Computed values

ordered CoSbTe0.25Se0.75 (#146) by r2SCAN → effective mass of electrons 1.88 mₑ
MgGa2S3Te (#1) by r2SCAN → effective mass of electrons 0.27 mₑ